Calculated properties

BFe2Mn2Pt4 (P4/mmm, #123)
functional: r2SCAN
magnetic moment: 0.0 μB/atom

zinc-blende AlAs (F-43m)
functional: HSEsol
formation energy: -0.6 eV/atom
measured: formation enthalpy -116.3 kJ/mol (298.15 K)

Li4N2Zn (R-3m, #166)
functional: HSE06
magnetic moment: 0.0 μB/atom

CrGe3O8 (Cmmm, #65)
functional: r2SCAN
volume: 9 Å³/atom